Na2CuGaF6 [C2/m] / r2SCAN / electron effective mass m*: 0.76 m_0
HfWPt4 [Pmmm] / r2SCAN (remark: without LO-TO splitting) / highest Γ-point phonon frequency: 180 cm^-1
Co2HfSi2 [Fmmm] / r2SCAN / electronic density of states near the Fermi level (within about 0.4 eV): 0.476 states/eV per atom
PtMnTe4 [P2/m] / LDA (remark: not the ground state) / electronic density of states near the Fermi level (within about 0.2 eV): 0.551 states/eV per atom / spin polarization ratio near the Fermi energy: -44.78 % / maximum local spin moment: 2.139 Bohr magnetons